r2SCAN meta-GGA run on Ga3Mo4V2C3 (C2/c) finished: nearest neighbours (V–C) = 2.01 Å, nearest neighbours (Mo–C) = 2.10 Å, nearest neighbours (V–Ga) = 2.71 Å